Zr2TiC (No. 194), (0001) in-plane biaxial strain of -1.6% by PBEsol -> a 3.167 Å, lattice parameter c 15.23 Å, theoretical density 6.084 g/cm3, ⟨dNN⟩ 2.465 Å, minimum distance from Zr to its nearest neighbors 2.260 Å, maximum distance from Zr to its first-shell neighbors 2.260 Å
Fe2CoMn (No. 123) by PBEsol (remark: doubtful) -> spin polarization near EF -2.78 %
ScNbP2Cl2 (Pm) by PBE+D3(BJ) -> V/N 18.1 Å3/atom
HfSSe, sheet by LDA -> harmonic average of the effective mass of holes over crystal directions 0.196 m0